First-principles data

At the DFT (r2SCAN) level, Fe₂Mn₂Cr₂GeSi (P-4m2, No. 115) shows a minimum chromium–iron bond distance d_min of 2.59 Å, a minimum iron–silicon bond distance d_min of 2.59 Å, a minimum chromium–manganese bond distance d_min of 2.61 Å and a minimum chromium–germanium bond distance d_min of 2.64 Å.